Computed values

formula  space group  functional  theoretical density [g cm⁻³]  energy relative to competing phases [meV/atom]  crystal binding energy relative to isolated atoms [eV per atom]  total density of states (TDOS) at EF [per eV per atom]
SrTh₂N₃  P3̄m1, No. 164  DFT (r2SCAN)  9.17  14  6.26  0.26